Simulation summary

Compound & Symmetry & Functional & Result \\
\hline
Cs3H2F & Immm, No. 71 & HSE06 hybrid DFT & average volume per atom 30.7 Å³/atom \\
Rb3KZn2Pb2 & Pm, No. 6 & GGA-PBEsol & θD from elastic constants 116.2 K \\